Calculated properties

SnIn4S4 in Pa-3, #205, (111) facet | r2SCAN | surface energy per unit area 0.5 J/m2
NiGa11Se30 in P1, (010) surface | r2SCAN+rVV10 | surface energy per unit area 0.2 J/m2